Simulation summary

* Cu2Mo2Te5 in P3: r²SCAN+rVV10 heat of formation -0.18 eV atom⁻¹
* Nd2ZrVO6 in P21/c, (111) surface: DFT (r2SCAN) (remark: 4f levels left out) VBM depth below vacuum 3.20 eV
* Ga2Mn2C in P6_3/mmc: DFT (r2SCAN) (remark: the magnetic order is undecided) net magnetic moment μ 0.92 μB per atom
* zinc-blende vanadium nitride in F-43m, (331) facet: DFT (r2SCAN) surface energy 1.60 J/m^2